Calculated properties

## the gas-phase dissociative ionization e⁻ + BH2I → BH2 + I⁺ + 2 e⁻
B2GP-PLYP-D3(BJ)//ωB97X-D3(BJ) results
remark: not checked against measurements
reaction threshold energy from thermochemistry at 0 K: 13.89 eV

## the gas-phase reaction SiH2I2 → SiI2 + H2
transition-state theory on PBE0-D3(BJ) with Lindemann falloff results
remark: the same calculation in ωB97M-V missed its lab check on main-group rates
log10 k (s⁻¹) at 300 °C in 100 Pa N2: -9.7

## non-crystalline InGaZnO4, O atom (bonded to 1 In and 2 Zn; to 1 In and 3 Zn without the defect; 3.34 Å from the defect) at interstitial H (charge -1; as a hydroxyl; nearest metals Zn at 2.3 Å, Ga at 2.4 Å, Zn at 2.6 Å, Ga at 2.7 Å and Zn at 2.7 Å)
r2SCAN results
remark: not checked against measurements; a learned potential made the glass; the structure isn't a minimum in HSE06; it may ionize in a larger cell; metals trap two of the electrons, and in HSE06 such forms are almost never as stable as charge +1; includes a lasting rearrangement of the glass; without the cell's charged background, about 0.2 eV higher per unit of positive charge; with the core hole its sign may differ
initial-state chemical shift of the O 1s binding energy from its mean in the defect-free film: -0.49 eV
initial-state O 1s core-level shift (CLS) from the same atom's binding energy in the pristine structure: -0.03 eV

## amorphous In-Ga-Zn-O (In:Ga:Zn = 3:1:1), O atom (bonded to 2 In and 1 Ga; 2.72 Å from the defect) at an O vacancy holding one H (charge -1; as H on metal; the missing O was bonded to 3 In and 1 Ga; nearest metals Ga at 1.4 Å, In at 2.0 Å, In at 2.5 Å, In at 3.6 Å and Ga at 3.9 Å)
LAK on r2SCAN geometries results
remark: such values missed their lab check; a learned potential made the glass; metals trap two of the electrons, and in HSE06 such forms are almost never as stable as charge +1
¹⁷O quadrupolar coupling constant C_Q: 3.53 MHz

## gaseous TaF4Cl, name: chlorotetrafluorotantalum
binary-encounter-Bethe (BEB) theory on Hartree-Fock orbitals with an ωB97M-V threshold results
remark: not checked against measurements; Hartree-Fock's electronic state may differ from DFT's
Maxwellian EII rate coefficient at kT_e = 2 eV: 3.2e-17 m³/s
Maxwellian EII rate coefficient at kT_e = 3 eV: 4.7e-16 m³/s
Maxwellian EII rate coefficient at kT_e = 5 eV: 5.1e-15 m³/s
Maxwellian EII rate coefficient at kT_e = 10 eV: 4e-14 m³/s

## H-terminated Si(110) (apart from the reaction site), band of the bend of SiH bonded to three Si (mixed with the bend of SiH bonded to Ge and two Si; 2 modes per cell) at the reacting site after the step SiH2Cl2(g) → SiHCl2* + H* (at two bonded surface atoms (bare Ge and bare Ge)), simulation cell of 1.3 nm²
PBEsol results
remark: not checked against measurements; the product may have lower forms; rough, from few k-points
infrared intensity per cell, sum of the two in-plane polarizations: 450 km/mol

## α-quartz SiO2 (P3221), (C_{O}–C_{O}) defect complex, charge +1, spin 1/2, about C1 symmetry, nucleus: O with 2 Si at 1.57 to 1.64 Å, 2.87 Å from the atom with the most spin
DD-PBE0 on HSE06 geometries results
remark: this charge is never the stable one
Fermi contact hyperfine coupling a_iso of ¹⁷O: -3.57 MHz
oxygen-17 anisotropic hyperfine constant b, defined by A∥ = a + 2b: -6.51 MHz
¹⁷O NQCC: -4.98 MHz
N↑ − N↓ in the atom's Voronoi cell: 0.034 electrons

## wurtzite GaN doped with 25% Dy on the cation sites, 0 GPa, one Ga36Dy12N48 quasirandom supercell, spatially uniform +P to −P switching through P6_3/mmc
LDA results
remark: not checked against measurements
polarization reversal barrier: 304.1 meV per formula unit
E_reversed − E_initial (dopants fixed in place): 8.9 meV per formula unit
c-axis spontaneous polarization, half the polarization change on switching: 116.3 μC/cm²

## substitutional P at a top-layer Al site of the Al-terminated γ-TiAl(110) surface, indexing convention: 4 atoms per unit cell
r2SCAN+rVV10 on rescaled rev-vdW-DF2 geometries results
remark: the same calculation in rev-vdW-DF2 missed its lab check on pure metals; the slab may have a lower magnetic state
P-on-Al defect formation energy E_f (chemical potentials: gas-phase PH3 − 3/2 H2 for P, elemental solid for Al): -1.47 eV
seg. energy (ref. like site at depth 5.5 Å, negative favors this site): -0.83 eV

## Ni5Al3 (Cmmm)
r2SCAN+rVV10//rev-vdW-DF2 results
formation enthalpy at 298 K including harmonic vibrational contributions: -0.549 eV per atom

## reaction AlH2(Cp)* → AlH2* + (Cp)* on Al-terminated RuAl(100)
optB88-vdW//rev-vdW-DF2 results
remark: this method puts whole depositions too far uphill
energy of reaction with all species adsorbed separately: 0.17 eV

## interstitial O in amorphous In-Zn-O with an In/Zn atomic ratio of 2/1, at a site where it rests at charge 0 as a peroxide ion, with O bonded to In at 2.26 Å, In at 2.31 Å, In at 2.34 Å, and O bonded to In at 2.22 Å, In at 2.33 Å, Zn at 2.47 Å
HSE06 (relaxed in HSE06) results
remark: a learned potential made the glass; not checked against measurements, and a related check on crystals missed; one site in one model
U_eff: -0.77 eV

## the reaction Ni(iPr-dad)2* → Ni(iPr-dad)* + iPr-dad* on Ni/Si-terminated NiSi(111), iPr-dad: 1,4-diisopropyl-1,4-diazabutadiene
rev-vdW-DF2 results
remark: this method puts whole depositions too far uphill; the surface itself rearranges
energy of reaction with all species adsorbed separately: -4.27 eV

## a (001) superlattice of rutile TiO2 and SiO2, 7 and 1 cation planes in turn, stress-free, space group C2/m
r2SCAN+rVV10 results
remark: not checked against measurements
effective coordination number of Si: 5.9
greatest distance of any Si atom from its ideal site: 0.00 angstrom
greatest distance of any O atom from its ideal site: 0.16 angstrom

## Al3Ti-on-Al3Ti(110) thermal ALD (Al-terminated starting surface, TiF4 pulse, then AlCl3 pulse, then H2 pulse), doses: 10 Pa for 2 s then 100 Pa for 10 s then 100 Pa for 10 s, with 5 s purges
a mean-field microkinetic model on r2SCAN+rVV10//rev-vdW-DF2 (worse than guessing on published processes) results
remark: this model missed its lab check; saturation is unsure, as dense layers rebuild the surface; etching; that may be false, as this functional puts deposition too far uphill; the amount may depend on the film's assumed reach; the outcome rests on a by-product's vapour pressure, which is very unsure
net growth per cycle of aluminum at a deposition temperature of 400 °C: -0.72 atoms/nm²
net growth per cycle of titanium at a deposition temperature of 400 °C: -0.24 atoms/nm²

## cubic InP (F-43m), Ta_{In} defect, charge state 0, 2 unpaired spins
PBEsol (partly with r2SCAN force constants) + T-matrix and Boltzmann transport results
remark: the same calculation in r2SCAN missed its lab check; leaves out scattering by the defect's spin or reorientation; from a small supercell, whose images affect the defect strongly
defect density required to reduce the lattice thermal conductivity by 10% at 300 K: 1e+19 cm^-3
defect density required to reduce the lattice thermal conductivity by 50% at 300 K: 1.5e+20 cm^-3

## regular silicon-silicon bond near the interface of Si4O5N2 on Si(001), 1.0 Å into the Si from interface 1, total charge 0, reaction: Si-Si + NH3 → Si-NH2 + H-Si
HSE06 + transition-state theory with a kT/h prefactor results
remark: one path at one site in one model; not checked against measurements
lg(k_f/s⁻¹), ZPE-corrected, at 125 °C: -15.2
lg(k_f/s⁻¹), ZPE-corrected, at 400 °C: -3.5
log10 k_r (s⁻¹, ZPE-corrected, T = 125 °C): -7.3
log10 k_r (s⁻¹, ZPE-corrected, T = 400 °C): 1.2

## amorphous SiO2 capacitor with W(110) electrodes and 1.8 excess O atoms per nm², W atom (bonded to 3 O at 2.17 to 2.25 Å and 8 W at 2.71 to 3.22 Å; in the electrode's outer plane) in a stack
r2SCAN ΔSCF results
remark: atoms' shifts narrowly missed their lab check; one small model of the interface; the stack has a lower, rebuilt form
W 4f7/2 core-electron binding energy (CEBE) from the Fermi level, with one-line calibration to experiment: 31.71 eV
W 4f BE shift vs. the electrode-interior average: 0.60 eV

## monoclinic Hf0.5Zr0.5O2 (P21/c) with Ca on 3.12% of its metal sites, 1.56% of its O sites vacant as charge compensation and an extra 3.12% vacant without it, no applied stress, one SQS realization with cell contents Zr16Hf15CaO61
r2SCAN+rVV10 results
effective coordination number of O: 3.4
average length of bonds to O: 2.133 angstrom

## pair of neutral Mn and W atoms in vacuum, lowest-lying state found, measured from the free-atom dissociation limit
scalar-relativistic r2SCAN results
remark: not checked against measurements
pair potential V(r) at r = 0.7 Å: 673.7 eV
pair potential V(r) at r = 0.8 Å: 372.8 eV
pair potential V(r) at r = 0.9 Å: 211.4 eV

## gas-phase reaction BeF2 → BeF + F
a collision-limit estimate on ωB97M-V//PBE0-D3(BJ) results
remark: not checked against measurements
upper limit of log10 k∞ (k∞ in s⁻¹) at 200 °C: -59.7
upper limit of log10 k∞ (k∞ in s⁻¹) at 300 °C: -46.3
upper limit of log10 k∞ (k∞ in s⁻¹) at 400 °C: -36.9

## a-Ga-Zn-O (cation ratio Ga:Zn = 2:1), Ga atom (neighbours O at 1.82, 1.84, 1.86 and 1.90 Å; nearest metal Zn at 2.82 Å; 3.23 Å from the defect) at an O vacancy (charge +1; the missing O was bonded to 2 Ga and 1 Zn; nearest metals Zn at 1.6 Å, Ga at 1.7 Å, Ga at 2.7 Å, Ga at 3.2 Å and Ga at 3.5 Å)
HSE06 on r2SCAN geometries results
remark: not checked against measurements; a learned potential made the glass; this method's Ga and In couplings were 30 to 70% too small in two measured radicals; the isotropic part lacks core polarization; this form is never the stable one in HSE06
isotropic ⁶⁹Ga hyperfine interaction A_iso: -26.3 MHz
⁶⁹Ga principal hyperfine coupling (smallest in magnitude): -25.6 MHz
principal value of A(⁶⁹Ga) with the second-largest magnitude: -26.0 MHz
⁶⁹Ga hyperfine principal value (largest in magnitude): -27.3 MHz

## gaseous HOI⁻, doublet, anion of: hypoiodous acid
ωB97X-D3(BJ) results
d(O–H): 0.966 angstrom
d(O–I): 2.573 angstrom
H–O–I valence angle: 87 deg

## Ta3N5 (Cmcm), O_{N} defect, site 8f (3 Ta, ⟨d⟩ = 2.01 Å), chemical potentials of the pure elements
rev-vdW-DF2 with HSE06 band edges results
remark: not checked against measurements
formation energy for E_F in the middle of the band gap: -3.37 eV
stable charge state q at midgap E_F: 1 e